At the r2SCAN meta-GGA level, Sr<sub>3</sub>RuSb<sub>3</sub> (space group #156) shows a magnetic moment per atom of 0.02 μ_B/atom.
According to r2SCAN meta-GGA, Cr4Co7Ga3 (space group R-3m) (remark: the magnetic order is undecided) has a magnetic moment per atom of 0.87 μ_B/atom.
According to r2SCAN+rVV10, Na4LiV2MnH12 (space group P4/mmm) (remark: the magnetic order is undecided) has a magnetic moment per atom of 0.00 μ_B/atom.
At the r2SCAN meta-GGA level, Ti<sub>6</sub>MnAs (space group #200) shows a magnetic moment per atom of 0.15 μ_B/atom.
According to r2SCAN meta-GGA, Gd<sub>3</sub>Sc<sub>5</sub>O<sub>12</sub> (space group #230) (remark: the magnetic order is undecided) has a magnetic moment per atom of 0.00 μ_B/atom.
According to r2SCAN meta-GGA, Mg2Ta7V2Be32C26 (space group P4/mmm) has a magnetic moment per atom of 0.00 μ_B/atom.
At the r2SCAN meta-GGA level, Ba<sub>3</sub>ScRhBi<sub>4</sub> (space group #24) shows a magnetic moment per atom of 0.00 μ_B/atom.
At the r2SCAN meta-GGA level, Lu3O4 (space group Fd-3m) shows a magnetic moment per atom of 0.00 μ_B/atom.
According to r2SCAN meta-GGA, Ti<sub>2</sub>Co<sub>12</sub>P<sub>7</sub> (space group #174) has a magnetic moment per atom of 0.35 μ_B/atom.
According to r2SCAN meta-GGA, Cu<sub>2</sub>IBr (space group #122) has a magnetic moment per atom of 0.00 μ_B/atom.
At the r2SCAN meta-GGA level, LuGaHfO5 (space group P2/m) shows a magnetic moment per atom of 0.00 μ_B/atom.
At the r2SCAN+rVV10 level, Co2GaTaS6 (space group R3m, no. 160) (remark: the magnetic order is undecided) shows a magnetic moment per atom of 0.08 μ_B/atom.